Computed values

Ca2CdO3 in Immm, (001) surface, 10.0 Å film by r2SCAN+D3(BJ) → valence band maximum below the vacuum level 3.50 eV